Computed values

- SbPO4 (antimony(III) phosphate) (P21/m), point defect H_i: r2SCAN+rVV10 with HSE06 band edges charge-state transition level (1+/1−) referenced to the VBM 3.31 eV, charge-state transition level (1+/1−) under the CBM 2.15 eV
- FePS (P21/c), O on S's site: r2SCAN with HSE06 band edges (remark: further charges may be stable) charge-state transition level (2+/1+) referenced to the VBM 0.60 eV, charge-state transition level (2+/1+) under the CBM 0.59 eV, charge-state transition level (1+/0) referenced to the VBM 0.65 eV, charge-state transition level (1+/0) under the CBM 0.55 eV, charge-state transition level (0/1−) referenced to the VBM 0.86 eV, charge-state transition level (0/1−) under the CBM 0.34 eV